DFT results

amorphous SiO2 surface with an OH density of 4.1 nm⁻², SiH2I2 adsorbed on a full inhibitor layer of (dimethylamino)trimethylsilane (bound by SiMe3(NMe2) + H* → SiC3H9* + C2H7N; 2.8 per nm²), less one molecule per cell,, 1.45 nm² of surface per supercell; transition-state theory on HSE06-D3(BJ)//r2SCAN+rVV10 (remark: not checked against measurements; one patch of a glass that a learned potential made; the slab has a lower form; with estimated vibrations); common logarithm of k_des in s⁻¹ for the molecularly adsorbed species leaving intact at 250 °C 11.5; common logarithm of k_des in s⁻¹ for the molecularly adsorbed species leaving intact at 400 °C 12.7